Calculated properties

## OsO4 in I-42m
r2SCAN+D3(BJ) results
shear modulus (Hill average): 10.51 GPa
Young's modulus (Hill average): 25.35 GPa
elastic constant C11: 29.00 GPa
elastic constant C12: 1.84 GPa
elastic constant C13: 10.62 GPa